full-Heusler MnCo$_{2}$Al
functional: AM05
cell volume per atom: 11.1 Å³/atom

Sb$_{4}$Se$_{3}$ [Pnma]
functional: r2SCAN+D3(BJ)
cell volume per atom: 32.8 Å³/atom